Computed values

formula, space group, case, functional, remark, result
elementary step SiHCl3* + * → SiCl3* + H* on Rh(100), -, -, r²SCAN+rVV10//rev-vdW-DF2, the same calculation in rev-vdW-DF2 missed its lab check; it probably has a faster way to split; the saddle is mainly another motion than the bond's breaking, "forward barrier E_a,fwd, referenced to the adsorbed reactant 0.19 eV; saddle-point energy with respect to the gaseous reactant -0.68 eV"
single Cr adatom at an A step (with a square microfacet) of Ir(111), -, -, transition-state theory on RPBE with r²SCAN+rVV10's prefactor, the same calculation in r2SCAN+rVV10 missed its lab check on barriers, "hopping rate per path along the step edge, at its foot, at 25 °C 160 s⁻¹; hopping rate per path along the step edge, at its foot, at 100 °C 21000 s⁻¹; hopping rate per path along the step edge, at its foot, at 250 °C 5.7e+06 s⁻¹; hopping rate per path along the step edge, at its foot, at 400 °C 1.3e+08 s⁻¹"
conversion of adsorbed MoF5 and adsorbed SiH3 into adsorbed MoF4 and adsorbed SiH3F on Si-terminated Mo5Si3(110), -, -, rev-vdW-DF2, -, "Mo-F bond length in the transition state (breaking bond) 2.84 Å; d_TS(F-Si), forming bond 2.97 Å; imaginary frequency of the transition state (magnitude, rigid slab) 45 cm^-1; net charge on the adsorbate at the saddle point (Bader partitioning) -1.88 e; ZPE difference between transition state and initial state -0.08 eV"
Ga2O3 with an amorphous structure, -, "O atom (neighbours Ga at 1.91 Å (which has 4 O), Ga at 1.93 Å (5 O), Ga at 2.24 Å (5 O), Ga at 2.27 Å (5 O); 1.55 Å from the defect) at an O vacancy (charge +2; the missing O was bonded to 3 Ga; nearest metals Ga at 1.7 Å, Ga at 2.0 Å, Ga at 2.8 Å, Ga at 3.3 Å and Ga at 3.3 Å)", r²SCAN with half a core hole, such values missed their lab check; a learned potential made the glass; includes a lasting rearrangement of the glass, shift in the O K-edge absorption threshold with respect to the same atom without the defect -0.79 eV; centre-of-gravity shift of the O K-edge absorption spectrum with respect to the same atom in the defect-free cell -1.09 eV
reaction 2 Ni(Me-amd)2(g) + 3 SiH2I2(g) → Ni2Si(s) + 2 SiI3N(C(CH3)(NCH3))(CH3)(g) + 2 HMe-amd(g) + 2 H2(g), -, "HMe-amd: N,N'-dimethylacetamidine, Me-amd: N,N'-dimethylacetamidinate", r²SCAN+rVV10//rev-vdW-DF2, "this method missed its lab check, putting depositions too far uphill", "reaction energy (electronic) -6.00 eV; ΔG_rxn (200 °C, each gas at 1 bar) -6.04 eV; ΔG_rxn (300 °C, each gas at 1 bar) -6.10 eV; ΔG_rxn (400 °C, each gas at 1 bar) -6.16 eV"
Sr/Hf co-substituted wurtzite AlN with cation-site fractions of 12.5% Sr and 12.5% Hf, -, "unstressed, disorder represented by a single Al36Sr6Hf6N48 quasirandom cell", DFT-HSE06, this method missed its lab check, theoretical band-gap energy (counting any defect levels) 2.59 eV
reaction Ru(C6H6)(chd)* → Ru(cyclo[CCHCHCHCHCH])(chd)* + H* on Ru(10-15) precovered with 1.2 chd per nm², -, "1.69 nm² cell, chd: 1,3-cyclohexadiene", RPBE//rev-vdW-DF2, -, "saddle-point energy with respect to the gaseous reactant 0.85 eV; transition-state energy relative to that on the clean surface, both referenced to the gas phase 1.60 eV"
clean Co(0001), -, "reaction NMe2* + H* → HNMe2 (ligand's removal by adsorbed hydrogen; following HNMe2 → NMe2* + H*), 0.84 nm² supercell", RPBE//r²SCAN+rVV10, not checked against measurements, "reaction energy with products at infinite separation -0.13 eV; reaction energy to the adsorbed products, before desorption -0.35 eV; E_des of the gaseous product 0.23 eV"
Be substituting for Ti in amorphous TiSi, -, site-averaged, DFT-r2SCAN, not checked against measurements; a learned potential made the glass, E_sub with μ_Be and μ_Ti set to the bulk elements 1.82 eV
"hydroxylated monoclinic HfO2(001), with 7.6 bridging OH per nm²", -, "band of the O-H stretch of hydrogen-bonded OH bonded to two Hf (the 3rd highest in wavenumber of 3 such; one mode per cell) at the reacting site before the step O-H* + (O)2HfCl2* → (O)3HfCl* + HCl (earlier: HfCl4 binds at O-H and loses Cl as HCl, then the grafted group loses Cl as HCl to another O-H; one surface proton had also moved), 1.1 nm² cell", rev-vdW-DF2, not checked against measurements, absolute IR intensity A per cell (E-field perpendicular to the surface) 1.2 km/mol
In on P's site near the interface of pseudomorphic In0.5Ga0.5As on InP(001), -, "5.2 Å into the InP from interface 1, at a site bonded to 4 In, Fermi level at the VBM of In0.5Ga0.5As, against tetragonal In and black P", DFT-HSE06, one site in one model; a hybrid's energy for a metal is a doubtful reference; not checked against measurements, ΔH_f (q = +1) 2.87 eV; ΔH_f (q = 0) 3.01 eV; ΔH_f (q = -1) 3.48 eV; ΔH_f (q = -2) 4.36 eV
the aqueous cleavage of the Si-O bond of Si(OH)2-O in the ring Si(OH)2O(SiH2O)2 (a cluster model of strained SiO2) by water (helped by NH3), -, "3 further explicit waters, etchant at 1 mol/L, associative path", PBE0-D3(BJ)/SMD//B3LYP-D4, this method missed its lab check; the change with temperature is unreliable, log10(k_Eyring/s⁻¹) per bond at 80 °C with 1 mol/L etchant 3.9
6-layer stack of BN in Ab Bc Ca Ab Ca Bc stacking, -, "registry given bottom first, anions in caps", rev-vdW-DF2, not checked against measurements, VB edge position relative to E_vac on the upper side -5.897 eV; conduction-band minimum (CBM) measured from the upper-surface vacuum level -1.945 eV
Si dangling bond back-bonded to two Si and one O near the HfO2/Si(001) interface, -, "0.4 Å into the Si from interface 1, the upper (001) face of Si against HfO2, total charge 0, reaction: Si• + H2S → Si-SH + H", HISS, "one path at one site in one model; the bonds that change differ from those named; the released atom ends up bonded, not free; not checked against measurements", E_TS relative to neutral DB + H2S(g) 0.87 eV; E_FS relative to neutral DB + H2S(g) 0.38 eV
AlOs, Pm-3m, Zn dopant on an Al site, DFT-r2SCAN, not checked against measurements, dissolution energy of Zn with elemental bulk Zn and Al as reference states 1.82 eV
O vacancy with added 2 H near the interface of SiO2 on 4H-SiC(11-20), -, 0.6 Å from interface 1 on the amorphous SiO2 side, DFT-HSE06, one site in one model; shallow levels aren't counted; the passivant doesn't stay bonded at the defect; the defect moves or rebonds away from this site, favoured charge state with the Fermi energy at the 4H-SiC VBM 1 e; lowest-formation-energy charge state at the 4H-SiC conduction band minimum 0.00 e
TiN(001)/a-SiO2/TiN(001) stack with 1.7 extra O atoms per nm², -, Ti atom (bonded to 5 N at 2.11 to 2.16 Å and 1 Si at 2.78 Å; 1.9 Å from the defect's centre; in the electrode's outer plane) at an O vacancy (1.9 Å into the amorphous SiO2 from the electrode's outer plane) in a stack, r²SCAN ΔSCF, atoms' shifts narrowly missed their lab check; one small model of the interface, "Ti 2p3/2 XPS peak position in binding energy (E_F = 0, calibrated to one measured peak) 455.39 eV; Ti 2p core-level shift (CLS) referenced to the mean binding energy within the electrode in the absence of the defect 0.29 eV"
"Si0.5Ge0.5(100) surface with OH on the dimer Si and H on the dimer Ge, in a zigzag pattern along each row", -, "band of the bend of OH bonded to Si (mixed with the Si-O stretch of OH bonded to Si; motion of the slab's own bonds; 2 modes per cell) at the reacting site after the step O-H* + MoO2Cl2 → O-MoO2Cl* + HCl, 1.2 nm² surface cell", r²SCAN+rVV10, not checked against measurements; one random arrangement of the alloy; the product may have lower forms, absolute IR intensity A per cell (E-field perpendicular to the surface) 10 km/mol
diffusion of the Ni self-interstitial along the coincidence interface of Si-terminated NiSi2(111) with O-terminated α-quartz SiO2(0001), -, "matched at 7:4 surface cells, rotated by 19.1°, SiO2 strained by 2.4% and 2.4%", RPBE, the same calculation in r2SCAN missed its lab check; an idealized interface; a path might leave an antisite behind, "lowest-direction migration energy relative to bulk 0.32 eV; migration barrier in the easiest direction minus the bulk's, plus the segregation energy -1.09 eV"
amorphous HfO2 on amorphous InGaZn4O7, -, "O vacancy with added H (charge +3; 5.1 Å into the amorphous HfO2 from the interface; nearest its centre are H at 0.0 Å, O at 1.0 Å and O at 2.3 Å) in a stack", PBEsol on HSE06 geometries, atoms' shifts narrowly missed their lab check; one small model of the interface; includes a wider rearrangement of the stack; atoms move off their sites; the passivant doesn't stay bonded at the defect; the defect has rebonded away from its first site, "defect-induced O 1s BE shift in the initial-state approximation (one atom, 1.0 Å from the defect center) 1.45 eV; defect-induced O 1s BE shift in the initial-state approximation (one atom, 2.3 Å from the defect center) 0.42 eV; defect-induced O 1s BE shift in the initial-state approximation (one atom, 2.4 Å from the defect center) 0.48 eV; defect-induced O 1s BE shift in the initial-state approximation (one atom, 2.5 Å from the defect center) 0.41 eV; defect-induced Hf 4f BE shift in the initial-state approximation (one atom, 2.6 Å from the defect center) 0.30 eV; defect-induced Hf 4f BE shift in the initial-state approximation (one atom, 2.7 Å from the defect center) 0.48 eV"
a-Ga-Zn-O (cation ratio Ga:Zn = 1:2), -, "O atom (bonded to 1 Ga and 3 Zn; 3.42 Å from the defect) at an O vacancy holding two H (charge +2; as one H on metal and a hydroxyl; the missing O was bonded to 1 Ga and 3 Zn; nearest metals Zn at 1.7 Å, Zn at 2.0 Å, Zn at 2.9 Å, Ga at 3.0 Å and Zn at 3.1 Å)", DFT-r2SCAN, such values missed their lab check; a learned potential made the glass; includes a lasting rearrangement of the glass, C_Q(¹⁷O) -1.98 MHz; EFG asymmetry parameter η 0.81
transition state of the gas-phase oxidative addition Rh(C2H4)Cp + HF → RhH(C2H4)CpF, -, on the S = 0 spin surface, ωB97X-D3(BJ), -, imaginary-mode wavenumber (magnitude) 1097 cm^-1; Hirshfeld charge of the first reactant fragment 0.24 e
Al_Ga with added F near the a-Al2O3/a-InGaZnO4 interface, -, 0.4 Å from interface 1 on the amorphous InGaZnO4 side, DFT-HSE06, one site in one model; a metastable level; the glass itself may hold the carrier; includes a wider rearrangement of the stack; involves a charge at which the stack's own anions bond to each other; this method missed its lab check, "E_t − E_v (+2/+1), a-InGaZnO4 2.23 eV"
cubic boron monoarsenide, -, "interstitial Hf, in the energetically most favorable arrangement on its migration route", DFT-HSE06, not checked against measurements, defect relaxation volume for q = 0 27.4 Å3